* C15 CaNi2 [Fd-3m], neutral Ca-on-Ni antisite, 24-atom cell, Ca-rich: GGA-PBE (remark: doubtful: it includes the strain energy of another functional's geometry) formation energy 2.85 eV
* Ti2CN [R-3m], neutral Ti-site vacancy (next to 3 C and 3 N), 32-atom cell, chemical potentials of the pure elements: GGA-PBE formation energy 5.79 eV
* W3TaSi8 [C2/m], neutral Si-site vacancy (site 2 of 4), 36-atom cell, chemical potentials of the pure elements: PET-MAD-S 1.6 (machine-learned potential) formation energy 2.11 eV
* zinc blende TiC [F-43m], neutral H at an interstitial site, Ti-rich environment, 32 atoms per supercell: GGA-PBE (remark: doubtful: it includes the strain energy of another functional's geometry) formation energy -0.06 eV
* ordered InP0.5Sb0.5 [R3m], neutral P-on-In antisite (next to 3 P and 1 Sb), 28-atom cell, chemical potentials of the pure elements: WC (remark: doubtful: it includes the strain energy of another functional's geometry) formation energy 2.12 eV
* AlSb, neutral Al-site vacancy, Al-rich environment, 32 atoms per supercell: PET-OMat-S (machine-learned potential) formation energy 2.56 eV
* GaAl2AsSb2 [P1], neutral Al vacancy (site 1 of 4), 24-atom cell, from the pure elements: PBE+D4 (remark: doubtful: it includes the strain energy of another functional's geometry) formation energy 2.22 eV
* Hf3S4Se2, neutral Se vacancy in a sheet, 27-atom cell, from the pure elements: r²SCAN (remark: doubtful) formation energy 3.76 eV
* Li2O [Fm-3m], neutral Li-site vacancy, Li-rich environment, 48 atoms per supercell: PW91 (remark: doubtful: it includes the strain energy of another functional's geometry) formation energy 3.55 eV
* AlB2-type MgB2 [P6/mmm], neutral B-site vacancy, B-rich environment, 24 atoms per supercell: GGA-PBE (remark: doubtful: it includes the strain energy of another functional's geometry) formation energy 1.96 eV
* ordered Hf0.5Zr0.25Ti0.25O2 [Pmm2], neutral Zr-on-Hf antisite (site 1 of 2), 24-atom cell, chemical potentials of the pure elements: GGA-PBEsol (remark: doubtful: it includes the strain energy of another functional's geometry) formation energy 0.30 eV
* B2 SiRu, neutral Ru-site vacancy, Ru-rich environment, 32 atoms per supercell: GGA-PBEsol formation energy 2.30 eV
* ordered Sn0.25Ge0.75 [R3m], neutral interstitial Ge, Ge-rich environment, 28 atoms per supercell: PET-OMat-S (machine-learned potential) formation energy 2.21 eV
* ordered Ge0.3Si0.7 [R3m], neutral Si-on-Ge antisite (next to 4 Ge), Si-rich environment, 40 atoms per supercell: GGA-PBE (remark: doubtful: it includes the strain energy of another functional's geometry) formation energy 0.01 eV
* cubic Laves phase Al2Ca, neutral N at an interstitial site, Ca-rich environment, 24 atoms per supercell: r²SCAN (remark: doubtful) formation energy -0.90 eV
* WTaC [P3m1], neutral W-on-Ta antisite, 27-atom cell, chemical potentials of the pure elements: WC (remark: doubtful: it includes the strain energy of another functional's geometry) formation energy 1.05 eV
* auricupride (AuCu3), neutral Au-site vacancy, Au-rich environment, 32 atoms per supercell: PET-OMat-S (machine-learned potential) formation energy 1.56 eV
* BiSnSbTe4 [R3m], neutral Sb-on-Sn antisite, 28-atom cell, chemical potentials of the pure elements: r2SCAN+rVV10 (remark: doubtful: it includes the strain energy of another functional's geometry) formation energy 1.00 eV
* ordered W0.5Mo0.5SSe [P3m1], neutral Se-site vacancy (next to 3 W), 24-atom cell, chemical potentials of the pure elements: PBE+D3(BJ) formation energy 2.95 eV
* NiMnP [P-62m], neutral Mn-on-Ni antisite, 27-atom cell, chemical potentials of the pure elements: PET-OMat-S (machine-learned potential) formation energy -0.13 eV
* GaGe2SbTe5 [P3m1], neutral Te-site vacancy (next to 6 Ge), 36-atom cell, chemical potentials of the pure elements: vdW-DF-cx (remark: doubtful: it includes the strain energy of another functional's geometry) formation energy 1.56 eV
* WNbS3Se [P3m1], neutral interstitial W, 24-atom cell, chemical potentials of the pure elements: PET-OMAD-S (machine-learned potential) (remark: doubtful: it includes the strain energy of another functional's geometry) formation energy 0.34 eV
* Ta2WMoP4 [Amm2], neutral C interstitial, 24-atom cell, from the pure elements: GGA-PBEsol formation energy 3.53 eV
* Mg4CdSe5 [Cm], neutral Cd-on-Mg antisite (site 3 of 4), 30-atom cell, from the pure elements: MACE-MPA-0 (machine-learned potential) formation energy 1.28 eV
* Ti3LiS6 [P-3m1], neutral Li-site vacancy, 40-atom cell, chemical potentials of the pure elements: PET-MAD-S 1.6 (machine-learned potential) (remark: doubtful: it includes the strain energy of another functional's geometry) formation energy 1.75 eV
* GeSiN2O [Cm], neutral Cu interstitial, 30-atom cell, from the pure elements: RPBE (remark: doubtful: it includes the strain energy of another functional's geometry) formation energy 2.74 eV
* TaSiC2 [R3m], neutral H at an interstitial site, 28-atom cell, chemical potentials of the pure elements: GGA-PBEsol formation energy 0.09 eV
* α-quartz GeO2, neutral interstitial O, Ge-rich environment, 27 atoms per supercell: GGA-PBEsol formation energy 4.20 eV
* RuCuAl4 [R-3m], neutral Ru vacancy, 24-atom cell, from the pure elements: SevenNet-0 (machine-learned potential) formation energy 1.15 eV
* ordered Cd0.5Zn1.5SnO4 [Imm2], neutral Cd-on-Sn antisite, 28-atom cell, chemical potentials of the pure elements: GGA-PBEsol formation energy 4.71 eV
* GeBiSb3Te7 [P3m1], neutral Sb vacancy (site 3 of 3), 36-atom cell, from the pure elements: r2SCAN+rVV10 formation energy 1.47 eV
* GeSi4C [P3m1], neutral Ge-site vacancy, 24-atom cell, chemical potentials of the pure elements: MACE-MPA-0 (machine-learned potential) formation energy 2.91 eV